DFT results

initially bare Cu(100), then modified (added Cl: 3.9 per nm²), recoil ejection of Cl from the surface, kick along the outward normal to the Cl atom, which has 4 Cl-Cu bonds to the surface and is outermost, 1.01 nm² cell at 0 K by r2SCAN (remark: this method missed its lab check on differences between elements' cohesive energies) => unrelaxed removal energy of neutral Cl (all atoms fixed) 3.51 eV